compound & symmetry & theory & result \\
\hline
Hf2GaAl & I41md & DFT (r2SCAN) & net spin moment 0.00 Bohr magnetons per atom \\
Cs3VMo2(SO4)6 & C2/m & r2SCAN+U & bulk modulus K 33 GPa \\